Within PBE, Ge1 O6 Si1 Zr1 (space group P2, No. 3) (remark: doubtful) is found to have a directionally averaged hole effective mass (harmonic mean) of 2.671 m0.

Within PBE+D3, Cl6 K5 Rb1 (space group C2/m, No. 12) ((100)-plane biaxial strain: +2.25%, cell clamped out of plane) is found to have a directionally averaged hole effective mass (harmonic mean) of 1.889 m0, a strain-induced change in total energy of 3.534 meV/atom and an average in-plane stress (tensile positive) of 0.717 GPa.

Within r2SCAN, rock-salt CsCl (space group Fm-3m, No. 225) (remark: doubtful) is found to have a directionally averaged hole effective mass (harmonic mean) of 2.135 m0.

I6 Li1 Na1 O16 (space group P-4, No. 81) was studied in LDA (remark: doubtful), where its directionally averaged hole effective mass (harmonic mean) equals 3.585 m0.